First-principles data

compound; system; functional; remark; electron energy at which the ionization cross section peaks [eV]
gaseous 1,3,5-C6H3F3; name: 1,3,5-trifluorobenzene; binary-encounter-Bethe (BEB) theory on G0W0 levels//ωB97X-D3(BJ); not checked against measurements; 92
gaseous CF3CHO; name: trifluoroacetaldehyde; binary-encounter-Bethe (BEB) theory on G0W0 levels//ωB97X-D3(BJ); not checked against measurements; 110
gaseous TeCl(NEtMe); name: chloro(ethylmethylamido)tellurium; binary-encounter-Bethe (BEB) theory on G0W0 levels//ωB97X-D3(BJ); not checked against measurements; 66
gaseous HSO2; name: hydridodioxosulfur; binary-encounter-Bethe (BEB) theory on G0W0 levels//ωB97X-D3(BJ); not checked against measurements; 90
gaseous SeS; name: selenium monosulfide; binary-encounter-Bethe (BEB) theory on G0W0 levels//ωB97X-D3(BJ); not checked against measurements; 58
gaseous MgF(OH); name: fluoro(hydroxo)magnesium; binary-encounter-Bethe (BEB) theory on G0W0 levels//ωB97X-D3(BJ); not checked against measurements; 88
gaseous SF2Cl; name: chlorodifluorosulfur; binary-encounter-Bethe (BEB) theory on G0W0 levels//ωB97X-D3(BJ); not checked against measurements; 86
gaseous SrH; name: strontium monohydride; binary-encounter-Bethe (BEB) theory on G0W0 levels//ωB97X-D3(BJ); not checked against measurements; 29
gaseous SnH2(AsH3); name: (arsine)dihydridotin; binary-encounter-Bethe (BEB) theory on G0W0 levels//ωB97X-D3(BJ); not checked against measurements; 51
gaseous Ge(allyl)Me3; name: (allyl)trimethylgermane; binary-encounter-Bethe (BEB) theory on G0W0 levels//ωB97X-D3(BJ); not checked against measurements; 68
gaseous SbMe2(NiPr2); name: (diisopropylamido)dimethylantimony; binary-encounter-Bethe (BEB) theory on G0W0 levels//ωB97X-D3(BJ); not checked against measurements; 69
gaseous SeH(NMe2); name: (dimethylamido)hydridoselenium; binary-encounter-Bethe (BEB) theory on G0W0 levels//ωB97X-D3(BJ); not checked against measurements; 68
gaseous Zn(GeH3)Cl; name: chloro(germyl)zinc; binary-encounter-Bethe (BEB) theory on G0W0 levels//ωB97X-D3(BJ); not checked against measurements; 67
gaseous BiF4; name: bismuth tetrafluoride; binary-encounter-Bethe (BEB) theory on G0W0 levels//ωB97X-D3(BJ); not checked against measurements; 106
gaseous AlCl3(NMe3); name: trichloro(trimethylamine)aluminium; binary-encounter-Bethe (BEB) theory on G0W0 levels//ωB97X-D3(BJ); not checked against measurements; 70
gaseous AlMe(nPr); name: methyl(propyl)aluminium; binary-encounter-Bethe (BEB) theory on G0W0 levels//ωB97X-D3(BJ); not checked against measurements; 65
gaseous NH2Br; name: bromoamine; binary-encounter-Bethe (BEB) theory on G0W0 levels//ωB97X-D3(BJ); not checked against measurements; 68
gaseous AsMe2Ph; name: dimethyl(phenyl)arsine; binary-encounter-Bethe (BEB) theory on G0W0 levels//ωB97X-D3(BJ); not checked against measurements; 68
gaseous IO2; name: iodine dioxide; binary-encounter-Bethe (BEB) theory on G0W0 levels//ωB97X-D3(BJ); not checked against measurements; 82
gaseous GeHI2; name: diiodogermyl radical; binary-encounter-Bethe (BEB) theory on G0W0 levels//ωB97X-D3(BJ); not checked against measurements; 52
gaseous Sn(SiMe3)Cl3; name: trichloro(trimethylsilyl)tin; binary-encounter-Bethe (BEB) theory on G0W0 levels//ωB97X-D3(BJ); not checked against measurements; 66
gaseous GaMe(nBu); name: butyl(methyl)gallium; binary-encounter-Bethe (BEB) theory on G0W0 levels//ωB97X-D3(BJ); not checked against measurements; 70
gaseous SiF2Br; name: bromodifluorosilyl radical; binary-encounter-Bethe (BEB) theory on G0W0 levels//ωB97X-D3(BJ); not checked against measurements; 80
gaseous SbH2(NHtBu); name: (tert-butylamido)dihydridoantimony; binary-encounter-Bethe (BEB) theory on G0W0 levels//ωB97X-D3(BJ); not checked against measurements; 68